DFT results

When P substituting for Se (site 2 of 3) in WMoSe3Te (Pmm2) (1 in 12) is calculated with HSE06+D3(BJ), the theoretical maximum gap around the Fermi energy is 0.602 eV and the theoretical energy gap between occupied and unoccupied states is 0.000 eV.